1. monoclinic HfO2 in P21/c, #14, Ta on the Hf site (TaHf), using elemental reference phases for the atomic chemical potentials: r²SCAN with HSE06 band edges (remark: not checked against measurements) formation energy with Fermi level in mid gap 1.75 eV, most stable charge with Fermi level in mid gap 1 e
2. zinc-blende AlSb, As on the Sb site (AsSb), using elemental reference phases for the atomic chemical potentials: rev-vdW-DF2 with HSE06 band edges (remark: not checked against measurements) formation energy with Fermi level in mid gap -0.60 eV, most stable charge with Fermi level in mid gap 0.00 e
3. ceria (CeO2), C in an interstitial position (C_i), using elemental reference phases for the atomic chemical potentials: r²SCAN with HSE06 band edges (remark: a lower state may be missing; not checked against measurements) formation energy with Fermi level in mid gap 1.15 eV, most stable charge with Fermi level in mid gap 4 e
4. 2H-WS2 in P63/mmc, B on S's site, with the pure elements as reservoirs: HSE06 (remark: not checked against measurements) formation energy with Fermi level in mid gap 3.54 eV, most stable charge with Fermi level in mid gap -1 e, formation energy with Fermi level at valence band top (charge -1) 4.33 eV
5. yttrium aluminum garnet (Y3Al5O12), Zr on the Al site (ZrAl), substitutional 16a site bonded to 6 O, mean bond length at the site 1.92 Å, atoms exchanged with the pure elemental phases: HSE06 (remark: a lower state may be missing; a hybrid suits this metal reservoir poorly; not checked against measurements) formation energy with Fermi level in mid gap -1.22 eV, most stable charge with Fermi level in mid gap 1 e, formation energy with Fermi level at valence band top (charge +1) -4.36 eV, formation energy with Fermi level at valence band top (charge 0) 1.48 eV, formation energy with Fermi level at valence band top (charge -1) 7.49 eV
6. GaAl3P4 (gallium aluminum phosphide) in P-43m, #215, Er on the Al site (ErAl), ordered alloy, elemental reference states for all atomic chemical potentials: rev-vdW-DF2 with HSE06 band edges (remark: the guest's 4f shell is frozen; not checked against measurements) formation energy with Fermi level in mid gap 0.39 eV, most stable charge with Fermi level in mid gap 0.00 e
7. 2H-WSe2 in P63/mmc, Ni on W's site, with the pure elements as reservoirs: HSE06 (remark: a hybrid suits this metal reservoir poorly; not checked against measurements) formation energy with Fermi level in mid gap 3.54 eV, most stable charge with Fermi level in mid gap -1 e, formation energy with Fermi level at valence band top (charge +1) 3.56 eV, formation energy with Fermi level at valence band top (charge 0) 3.62 eV, formation energy with Fermi level at valence band top (charge -1) 4.30 eV, formation energy with Fermi level at valence band top (charge -2) 5.59 eV
8. rutile SnO2 in P42/mnm, S on O's site, with the pure elements as reservoirs: r²SCAN with HSE06 band edges (remark: not checked against measurements) formation energy with Fermi level in mid gap 4.44 eV, most stable charge with Fermi level in mid gap 0.00 e
9. tetragonal BaTiO3, B in an interstitial position (B_i), using elemental reference phases for the atomic chemical potentials: r²SCAN with HSE06 band edges (remark: the perfect host is probably unstable at 0 K; a lower state may be missing; not checked against measurements) formation energy with Fermi level in mid gap -2.31 eV, most stable charge with Fermi level in mid gap 3 e
10. Ge4Se3S in P-1, #2, La on the Ge site (LaGe), ordered alloy, Wyckoff site 2i with 1 S and 2 Se neighbors at an average distance of 2.53 Å, chemical potentials of the pure elements: rev-vdW-DF2 with HSE06 band edges (remark: not converged with the cell's size; not checked against measurements) formation energy with Fermi level in mid gap -3.71 eV, most stable charge with Fermi level in mid gap 1 e
11. α-quartz GeO2 in P3121, interstitial As, with the pure elements as reservoirs: r²SCAN with HSE06 band edges (remark: a lower state may be missing; not checked against measurements) formation energy with Fermi level in mid gap 2.23 eV, most stable charge with Fermi level in mid gap 1 e
12. Ta3N5 (tantalum nitride) in Cmcm, #63, H in an interstitial position (H_i), using elemental reference phases for the atomic chemical potentials: HSE06 (remark: a lower state may be missing; not checked against measurements) formation energy with Fermi level in mid gap -0.55 eV, most stable charge with Fermi level in mid gap 1 e, formation energy with Fermi level at valence band top (charge +1) -1.68 eV
13. In4AsP3 in P-43m, S on P's site, an ordered alloy, with the pure elements as reservoirs: rev-vdW-DF2 with HSE06 band edges (remark: not checked against measurements) formation energy with Fermi level in mid gap -0.78 eV, most stable charge with Fermi level in mid gap 1 e
14. paratellurite (TeO2), Y on the Te site (YTe), using elemental reference phases for the atomic chemical potentials: r²SCAN with HSE06 band edges (remark: not converged with the cell's size; not checked against measurements) formation energy with Fermi level in mid gap -7.07 eV, most stable charge with Fermi level in mid gap -1 e
15. ZrO2 in Pca21, P on O's site, on the 4a site with 3 Zr + 1 O neighbours at a mean 2.23 Å, in the growth that favours it most, with chemical potentials relative to the elements of -0.14 eV for P and -4.1 eV for O: r²SCAN with HSE06 band edges (remark: not checked against measurements) formation energy with Fermi level in mid gap 3.59 eV
16. cubic diamond (C), Fe in an interstitial position (Fe_i), using elemental reference phases for the atomic chemical potentials: r²SCAN with HSE06 band edges (remark: a lower state may be missing; not checked against measurements) formation energy with Fermi level in mid gap 15.06 eV, most stable charge with Fermi level in mid gap 0.00 e
17. HfZrO4 (hafnium zirconium oxide) in P-1, #2, Cr on the Hf site (CrHf), ordered alloy, elemental reference states for all atomic chemical potentials: rev-vdW-DF2 with HSE06 band edges (remark: not checked against measurements) formation energy with Fermi level in mid gap 5.65 eV, most stable charge with Fermi level in mid gap -1 e
18. beta-Ga2O3 in C2/m, Na on Ga's site, on the 4i site with 6 O neighbours at a mean 1.99 Å, with the pure elements as reservoirs: r²SCAN with HSE06 band edges (remark: not checked against measurements) formation energy with Fermi level in mid gap 4.26 eV, most stable charge with Fermi level in mid gap -2 e
19. β-Si3N4 in P63/m, #176, As in an interstitial position (As_i), using elemental reference phases for the atomic chemical potentials: rev-vdW-DF2 with HSE06 band edges (remark: a lower state may be missing; not checked against measurements) formation energy with Fermi level in mid gap 5.61 eV, most stable charge with Fermi level in mid gap 1 e
20. diamond-cubic Ge in Fd-3m, #227, substitutional Mo (MoGe), using elemental reference phases for the atomic chemical potentials: HSE06 (remark: an unsure finite-size correction; a hybrid suits this metal reservoir poorly; not checked against measurements) formation energy with Fermi level in mid gap 2.77 eV, most stable charge with Fermi level in mid gap 0.00 e, formation energy with Fermi level at valence band top (charge 0) 2.77 eV, formation energy with Fermi level at valence band top (charge -1) 3.47 eV
21. GeSi3 in P-4m2, #115, Zn in an interstitial position (Zn_i), ordered alloy, elemental reference states for all atomic chemical potentials: r²SCAN with HSE06 band edges (remark: a lower state may be missing; not checked against measurements) formation energy with Fermi level in mid gap 2.38 eV, most stable charge with Fermi level in mid gap 1 e
22. cubic In2O3, Re on the In site (ReIn), 24d Wyckoff site, 6-fold oxygen coordination, average distance 2.19 Å, chemical potentials equal to those of the pure elements: rev-vdW-DF2 with HSE06 band edges (remark: a lower state may be missing; not checked against measurements) formation energy with Fermi level in mid gap -1.52 eV, most stable charge with Fermi level in mid gap 3 e
23. B-Ta2O5 in C2/c, #15, Al on the Ta site (AlTa), using elemental reference phases for the atomic chemical potentials: HSE06 (remark: a hybrid suits this metal reservoir poorly; not checked against measurements) formation energy with Fermi level in mid gap 2.94 eV, most stable charge with Fermi level in mid gap -2 e, formation energy with Fermi level at valence band top (charge 0) 5.26 eV, formation energy with Fermi level at valence band top (charge -1) 6.45 eV, formation energy with Fermi level at valence band top (charge -2) 7.70 eV
24. As2Se3 in C2/m, #12, W on the As site (WAs), Wyckoff letter i, multiplicity 4, first shell of 6 Se, mean neighbour distance 2.68 Å, atoms exchanged with the pure elements: rev-vdW-DF2 with HSE06 band edges (remark: not checked against measurements) formation energy with Fermi level in mid gap 0.48 eV, most stable charge with Fermi level in mid gap 2 e
25. ScAl7N8 (scandium aluminum nitride) in Cm, #8, Fe on the Al site (FeAl), ordered compound, not a random alloy, Wyckoff site 2a, 4 × N at d_avg = 1.91 Å, Δμi = 0 for every element i (relative to the pure element): rev-vdW-DF2 with HSE06 band edges (remark: not checked against measurements) formation energy with Fermi level in mid gap 3.73 eV, most stable charge with Fermi level in mid gap 0.00 e
26. cubic Y2O3 in Ia-3, S on O's site, with the pure elements as reservoirs: rev-vdW-DF2 with HSE06 band edges (remark: not checked against measurements) formation energy with Fermi level in mid gap 3.92 eV, most stable charge with Fermi level in mid gap 0.00 e
27. cubic SrTiO3 in Pm-3m, Zr on Sr's site, with the pure elements as reservoirs: HSE06 (remark: a hybrid suits this metal reservoir poorly; not checked against measurements) formation energy with Fermi level in mid gap -1.99 eV, most stable charge with Fermi level in mid gap 2 e, formation energy with Fermi level at valence band top (charge +2) -5.33 eV
28. hawleyite (CdS), Co on the Cd site (CoCd), using elemental reference phases for the atomic chemical potentials: HSE06 (remark: a hybrid suits this metal reservoir poorly; not checked against measurements) formation energy with Fermi level in mid gap -0.22 eV, most stable charge with Fermi level in mid gap 0.00 e, formation energy with Fermi level at valence band top (charge 0) -0.22 eV
29. rutile (TiO2), In on the Ti site (InTi), using elemental reference phases for the atomic chemical potentials: r²SCAN with HSE06 band edges (remark: not checked against measurements) formation energy with Fermi level in mid gap 5.48 eV, most stable charge with Fermi level in mid gap -1 e
30. ZnInGaO4 in R3m, Hf on Ga's site, with the pure elements as reservoirs: HSE06 (remark: a hybrid suits this metal reservoir poorly; not checked against measurements) formation energy with Fermi level in mid gap -4.80 eV, most stable charge with Fermi level in mid gap 1 e, formation energy with Fermi level at valence band top (charge +1) -6.32 eV
31. α-GeTe in R3m, vanadium (V, which isn't a vacancy) on Ge's site, with the pure elements as reservoirs: HSE06 (remark: a hybrid suits this metal reservoir poorly; not checked against measurements) formation energy with Fermi level in mid gap -1.57 eV, most stable charge with Fermi level in mid gap 0.00 e, formation energy with Fermi level at valence band top (charge 0) -1.57 eV
32. Pb2ZrTiO6 (lead zirconium titanium oxide) in R3m, #160, Ga on the Zr site (GaZr), using elemental reference phases for the atomic chemical potentials: r²SCAN with HSE06 band edges (remark: not checked against measurements) formation energy with Fermi level in mid gap 5.23 eV, most stable charge with Fermi level in mid gap -1 e